First-principles data

crystal & symmetry & method & remark & energy relative to the composition-weighted average of CaBi and PtBi in their P63/mmc forms [meV per atom] \\
\hline
CaPtBi$_2$ & #187 & PET-OMat-S (machine-learned potential) & doubtful: the cell and its end members may not have kept one structure & 153.8 \\